The (110) face of calciborite (calcium metaborate) (terminated by Ca over O, from the bulk band edges) was studied in DFT (r2SCAN), where its electron affinity χ equals -1.9 eV.
The (010) face of calcium manganese diphosphate (CaMnP2O7) (P-1) (terminated by 3 O over Ca, from the bulk band edges) was studied in r2SCAN+U, where its electron affinity χ equals 2.0 eV.
Within r2SCAN+U, the (100) surface of Sr2Mn3(HPO4)2(PO4)2 (P21/c) (ending in O over Sr, from the bulk band edges) is found to have an electron affinity χ of 1.3 eV.
The (100) face of RhSbO4 (I4_1md) (terminated by O over RhSbO2, from the bulk band edges) was studied in DFT (r2SCAN), where its electron affinity χ equals 5.7 eV.
Within DFT (r2SCAN), the (10-10) face of T2-MgAl2C2 (P-3m1) (terminated by half a layer of Mg over AlC, from the bulk band edges) is found to have an electron affinity χ of 1.3 eV.
Within DFT (r2SCAN), the (100) face of RbK2PdF5 (P4/mbm) (terminated by K over 2 F, from the bulk band edges) is found to have an electron affinity χ of 2.8 eV.
The (101) face of Ca3AlP3 (Pnma) (terminated by Ca (out of CaP) over P (out of CaP) and Ca, from the bulk band edges) was studied in hybrid DFT (HSE06), where its electron affinity χ equals 1.8 eV.
The (100) face of SrHgGeSe4 (Ama2) (terminated by half a layer of Sr over Se, from the bulk band edges) was studied in hybrid DFT (HSE06), where its electron affinity χ equals 2.9 eV.
Within DFT (r2SCAN), the (10-10) face of barium closo-dodecaborate (BaB12H12) (P31c) (terminated by H (out of BH2) over half a layer of H, BH (out of BH2) and BH, from the bulk band edges) is found to have an electron affinity χ of 1.7 eV.
Within DFT (r2SCAN), the (11-20) face of TlMnAs3S6 (P31c) (terminated by S over As (out of AsS) and S, from the bulk band edges) is found to have an electron affinity χ of 4.4 eV.
Within DFT (r2SCAN), the (010) surface of orthorhombic ZnSiN2 (Pna21) (ending in N over ZnSi, from the bulk band edges) is found to have an electron affinity χ of 2.7 eV.
Within r2SCAN+U, the (241) surface of Mg3VO4 (Cmmm) (ending in Mg3VO4 over Mg3VO4, from the bulk band edges) is found to have an electron affinity χ of 1.3 eV.
Within hybrid DFT (HSE06), the (0001) face of Y3Mg2TiS8 (R-3m) (terminated by half a layer of Ti over Mg, from the bulk band edges) is found to have an electron affinity χ of 3.2 eV.
Within hybrid DFT (HSE06), the (100) face of cubic double perovskite barium magnesium tungstate (terminated by MgWO4 over O, from the bulk band edges) is found to have an electron affinity χ of 3.0 eV.
The (001) surface of Sr2WO5 (C2/c) (ending in half a plane of O over Sr, from the bulk band edges) was studied in DFT (r2SCAN), where its electron affinity χ equals 1.8 eV.
The (001) face of kesterite copper magnesium tin selenide (terminated by Sn (out of CuSn) over 2 Se, from the bulk band edges) was studied in DFT (r2SCAN), where its electron affinity χ equals 4.8 eV.
Within hybrid DFT (HSE06), the (121) face of orthorhombic perovskite yttrium orthoscandate (terminated by O over 2 O, O and O, from the bulk band edges) is found to have an electron affinity χ of 1.1 eV.
Within hybrid DFT (HSE06), the (13-1) face of Ag2Mg2SeO6 (C2/m) (terminated by O over 2 O, from the bulk band edges) is found to have an electron affinity χ of 4.1 eV.
The (110) face of GaAlTeO6 (P4_2nm) (terminated by 3 O over Ga2Al2Te2O6, from the bulk band edges) was studied in DFT (r2SCAN), where its electron affinity χ equals 5.8 eV.
The (10-11) face of Sr3Te2Se (P-3m1) (terminated by half a layer of Sr over Te, Sr and Se, from the bulk band edges) was studied in hybrid DFT (HSE06), where its electron affinity χ equals 2.0 eV.
The (110) face of SnSi2O6 (C2/c) (terminated by O over SnO, from the bulk band edges) was studied in DFT (r2SCAN), where its electron affinity χ equals 3.6 eV.
The (001) face of Sc2TeSe2 (Immm) (terminated by half a layer of Te over Sc, from the bulk band edges) was studied in hybrid DFT (HSE06), where its electron affinity χ equals 5.0 eV.
The (001) face of α-Sr2Cu(BO3)2 (terminated by 2 O over SrB, from the bulk band edges) was studied in hybrid DFT (HSE06), where its electron affinity χ equals 2.0 eV.
Within hybrid DFT (HSE06), the (100) face of Ba2ZrTiO6 (Fm-3m) (terminated by ZrTiO4 over Ba2O2, from the bulk band edges) is found to have an electron affinity χ of 3.1 eV.